Simulation summary

At the HSE06 level, Ca substituting for Ba in BaAgBi (P63/mmc) (1 in 8) shows a theoretical energy separation between the highest filled and lowest empty states of 0.000 eV. At the DD-RSH-CAM level, a neutral vacancy on the B sublattice (V_B) in cubic LiSr4B3N6 (Im-3m) (28-atom host supercell) shows a theoretical energy separation between the highest filled and lowest empty states of 2.160 eV, a total spin moment per cell of 1 μ_B and a maximum local spin moment of 0.266 μ_B. According to HSE06, a neutral H interstitial in LuPdAs (P31m) (27-atom cell) has a theoretical energy separation between the highest filled and lowest empty states of 0.000 eV. According to GAM, substitutional Bi on the Te site (Bi_Te) (site 6 of 6) in triclinic Cd3Hg2ZnTe6 (P1) (1 of 18 replaced) has a theoretical energy separation between the highest filled and lowest empty states of 0.000 eV. At the HSE06 level, a neutral vacancy on the Bi sublattice (V_Bi) (next to 3 Bi and 3 Se) in trigonal SnBiSe (P3m1) (24-atom host supercell) shows a theoretical energy separation between the highest filled and lowest empty states of 0.000 eV. At the WC level, substitutional Bi on the Te site (Bi_Te) (site 2 of 3) in orthorhombic Zn3SeTe2 (Pmm2) (1 of 8 replaced) shows a theoretical energy separation between the highest filled and lowest empty states of 0.000 eV. At the SCAN+rVV10 level, a neutral P vacancy (site 2 of 3) in In5P3AsSb (Cm) (30-atom cell) shows a theoretical energy separation between the highest filled and lowest empty states of 0.000 eV. At the HSE06 level, substitutional Bi on the Te site (Bi_Te) (site 6 of 8) in monoclinic Cd3Hg5Te8 (Cm) (1 of 16 replaced) shows a theoretical energy separation between the highest filled and lowest empty states of 0.000 eV. At the HSE06 level, substitutional Ni on the Ge site (Ni_Ge) in phenacite-type Ge3N4 (1 of 18 replaced) shows a theoretical energy separation between the highest filled and lowest empty states of 0.697 eV, a total spin moment per cell of 4 μ_B and a maximum local spin moment of 1.948 μ_B. At the PBEsol level, substitutional Ca on the Cu site (Ca_Cu) in wurtzite-stannite Cu2HgSiSe4 (1 of 8 replaced) shows a theoretical energy separation between the highest filled and lowest empty states of 0.000 eV. According to r²SCAN+D3(BJ)-ATM, Ir substituting for W in WAlO4 (C2/m) (1 in 6) has a theoretical energy separation between the highest filled and lowest empty states of 0.656 eV. At the PBEsol level, substitutional Zn on the Bi site (Zn_Bi) in monoclinic LiSn2BiSe4 (P2/m) (1 of 4 replaced) shows a theoretical energy separation between the highest filled and lowest empty states of 0.000 eV. At the r²SCAN level, substitutional Cu on the Ta site (Cu_Ta) in trirutile Ta2VO6 (1 of 8 replaced) (remark: not the ground state) shows a theoretical energy separation between the highest filled and lowest empty states of 0.025 eV. At the HSE06 level, substitutional Se on the As site (Se_As) (site 1 of 3) in orthorhombic In8N3As5 (Pmm2) (1 of 10 replaced) shows a theoretical energy separation between the highest filled and lowest empty states of 0.000 eV. According to PBE0-1/3, a neutral Np-on-Na antisite (Np_Na) (site 2 of 3) in monoclinic Na5NpO6 (C2/m) (36-atom host supercell) has a theoretical energy separation between the highest filled and lowest empty states of 3.103 eV, a total spin moment per cell of 6 μ_B and a maximum local spin moment of 2.470 μ_B. According to PBEsol+D3, rhombohedral In5Ga2As7 (R3m) has a theoretical energy separation between the highest filled and lowest empty states of 0.000 eV. According to optB88-vdW, triclinic CdHgSeTe (P1) has a theoretical energy separation between the highest filled and lowest empty states of 0.000 eV. At the TM level, neutral H at an interstitial site (H_i) in trigonal CsNaPbF6 (P312) (27-atom host supercell) shows a theoretical energy separation between the highest filled and lowest empty states of 0.518 eV. According to DD-RSH-CAM, substitutional Cd on the In site (Cd_In) in orthorhombic InGa2AlAs4 (Pmm2) (1 of 4 replaced) has a theoretical energy separation between the highest filled and lowest empty states of 0.000 eV. At the LDA level, triclinic Cu2ZnSnS3Se (P1) shows a theoretical energy separation between the highest filled and lowest empty states of 0.033 eV. According to HSE06, substitutional P on the Se site (P_Se) in hexagonal YSeF (P63/mmc) (1 of 8 replaced) has a theoretical energy separation between the highest filled and lowest empty states of 0.000 eV. According to N12, substitutional Ti on the In site (Ti_In) in triclinic Cu2InAlS2Se2 (P1) (1 of 4 replaced) has a theoretical energy separation between the highest filled and lowest empty states of 0.151 eV. According to HSE06+D3(BJ), monoclinic VO3 (C2/m) has a theoretical energy separation between the highest filled and lowest empty states of 1.968 eV and a maximum local spin moment of 0.663 μ_B. At the LMBJ level, a neutral vacancy on the Y sublattice (v_Y) in scheelite-type YVO4 (24-atom host supercell) shows a theoretical energy separation between the highest filled and lowest empty states of 1.196 eV. According to PBEsol, a neutral Ge-on-Sn antisite (Ge_Sn) (next to 4 Ge) in monoclinic Sn3Ge12Si (Pm) (32-atom host supercell) has a theoretical energy separation between the highest filled and lowest empty states of 0.000 eV. According to r²SCAN50, substitutional P on the C site (P_C) in triclinic RbCN4HO (P-1) (1 of 6 replaced) has a theoretical energy separation between the highest filled and lowest empty states of 5.482 eV, a total spin moment per cell of 1 μ_B and a maximum local spin moment of 0.175 μ_B. At the HISS level, stannite Cu2CdGeSe4 shows a theoretical energy separation between the highest filled and lowest empty states of 1.463 eV. At the PBEsol level, substitutional Pd on the Mg site (Pd_Mg) in MgSiO3 post-perovskite (Cmcm) (1 of 12 replaced) shows a theoretical energy separation between the highest filled and lowest empty states of 0.733 eV. According to PBEsol, a neutral Cd vacancy (site 3 of 3) in Pb4Cd3SnSe8 (Pm) (32-atom cell) has a theoretical energy separation between the highest filled and lowest empty states of 0.000 eV. According to HISS, a neutral vacancy on the Sr sublattice (V_Sr) (site 2 of 2) in orthorhombic Sr4HfCoO8 (Cmmm) (28-atom host supercell) has a theoretical energy separation between the highest filled and lowest empty states of 1.911 eV, a total spin moment per cell of 4 μ_B and a maximum local spin moment of 1.908 μ_B. According to rev-vdW-DF2, Ir substituting for Se (site 2 of 2) in GaSe (P-6m2) (25% Ir) (remark: doubtful: the moment doesn't fit the electron count, so bands are partly filled on this k-mesh) has a theoretical energy separation between the highest filled and lowest empty states of 0.000 eV. According to r²SCAN, a neutral Cu interstitial in In3Al4AsSb6 (R3m) (42-atom cell) has a theoretical energy separation between the highest filled and lowest empty states of 0.000 eV.